* uncharged 180° wall between polar domains in SnS-structured monolayer GeS, at +4% strain along the armchair axis with the other axis held, started between two rows, two walls per 10 cells: r2SCAN+rVV10 (remark: not checked against measurements; the wall may be at a saddle, and functionals differ widely) DW energy E_DW (negative if the striped state is preferred) 168.24 meV/Å, wall width (steepest-slope definition, between rows) 2.0 Å, peak polar displacement between the walls normalised to that of the uniformly polarised layer 1.03
* an uncharged 180° domain wall in an SnS-type monolayer of SnGeSe2 (Ge and Se above, Sn and Se below), started on a row with an upper metal, two walls per 10 cells: r2SCAN+rVV10 (remark: not checked against measurements; the wall may be at a saddle, and functionals differ widely) DW energy E_DW (negative if the striped state is preferred) 117.20 meV/Å, wall width (steepest-slope definition, between rows) 6.4 Å, peak polar displacement between the walls normalised to that of the uniformly polarised layer 1.1